Task: estimate the LDA result for Mo₂STe₃ (space group P3m1) (P3m1 atomic arrangement with 18% mixed pairs).
Answer: formation energy -0.45 eV per atom

Task: estimate the GGA-PBEsol result for Cu₈SF₆ (space group R-3).
Answer: formation energy -0.80 eV per atom

Q: What does r²SCAN give for Mn₅Pt₂PdNi₂ (space group P4/mmm) (remark: doubtful: it includes the strain energy of another functional's geometry)?
A: The formation energy is -0.46 eV per atom.

Q: What does optB86b-vdW give for Ba₂VO₄ (space group I4/mmm) (remark: doubtful: it includes the strain energy of another functional's geometry)?
A: The formation energy is -2.97 eV per atom.

Q: What does r²SCAN give for Zr₂V₃Cr (space group R-3m)?
A: The formation energy is 0.06 eV per atom.

Task: estimate the GGA-PBEsol result for Nb2Pt2GeSi (space group Pmc21).
Answer: formation energy -0.74 eV per atom

Task: estimate the GGA-PBEsol result for Y2O3 (space group Pbcn).
Answer: formation energy -3.64 eV per atom
As measured, Y2O3 (Ia-3) has a formation enthalpy of -1900 kJ/mol (298 K).

Task: estimate the MACE-MPA-0 (machine-learned potential) result for Al₄Si₃GeO₁₄ (space group R-3m).
Answer: formation energy -2.62 eV per atom

Q: What does GGA-PBEsol give for Hg₂OS (space group I-42d)?
A: The formation energy is -0.19 eV per atom.

Task: estimate the HSE06 result for Ti₄IrNi₃ (space group R-3m).
Answer: formation energy -0.50 eV per atom

Task: estimate the HSE06 result for CaAuF₅ (space group P-1).
Answer: formation energy -2.37 eV per atom

Task: estimate the LAK result for Ta4TiAl3 (space group Fmmm) (remark: doubtful: it includes the strain energy of another functional's geometry).
Answer: formation energy -0.21 eV per atom

Task: estimate the BEEF-vdW result for TiTaMo₅ (space group Fmm2).
Answer: formation energy -0.06 eV per atom

Q: What does SCAN give for LiAl₂TaO₆ (space group R-3) (remark: doubtful: it includes the strain energy of another functional's geometry)?
A: The formation energy is -3.06 eV per atom.

Q: What does r²SCAN give for Au₈Zn₂Tl (space group C2/m)?
A: The formation energy is -0.09 eV per atom.

Q: What does r²SCAN give for Zr₄HfVN₆ (space group C2/m)?
A: The formation energy is -1.51 eV per atom.